{"compound": "titanium platinum nickel silicide (Ti3Pt2NiSi3)", "space_group": "Cm", "method": "SCAN+rVV10", "remark": "doubtful: it includes the strain energy of another functional's geometry", "energy relative to the Imm2 order [meV/atom]": 1.844}
{"compound": "magnesium cadmium mercury sulfide (MgCdHgS3)", "space_group": "C2221", "method": "B3PW91", "remark": "doubtful: it includes the strain energy of another functional's geometry", "energy relative to the Imm2 order [meV/atom]": -0.273}
{"compound": "SbAs", "space_group": "Pmma", "system": "Pmma order with 67% unlike pairs", "method": "r2SCAN+rVV10", "remark": "doubtful: it includes the strain energy of another functional's geometry", "energy relative to the Imm2 order [meV/atom]": 49.98}
{"compound": "Hg3S2Te", "space_group": "Cc", "system": "Cc order", "method": "HSE06", "remark": "doubtful: it includes the strain energy of another functional's geometry", "energy relative to the Imm2 order [meV/atom]": -0.757}
{"compound": "LiGe2P3", "space_group": "Cm", "method": "HSE06", "remark": "doubtful: it includes the strain energy of another functional's geometry", "energy relative to the Imm2 order [meV/atom]": 76.84}
{"compound": "CsTlTcFCl5", "space_group": "P4mm", "method": "HSE06", "remark": "doubtful: it includes the strain energy of another functional's geometry", "energy relative to the Imm2 order [meV/atom]": -5.087}
{"compound": "SnPb2STe2", "space_group": "C2/m", "system": "C2/m ordered phase", "method": "HSE12", "remark": "doubtful: it includes the strain energy of another functional's geometry", "energy relative to the Imm2 order [meV/atom]": 5.225}